| Compound | Case | Method | Interatomic distance r(W-O) for the bond to the departing group [Å] |
|---|---|---|---|
| INT2 for W–O cleavage by H3PO4 in the WO3 cluster model WO2(OH)-OWO2OH in aqueous solution | 1 further explicit water, etchant at 1 mol/L, a path on which the metal first binds the new group; at this point: with the bond whole and a new group other than water on the metal | B3LYP-D4/C-PCM | 1.897 |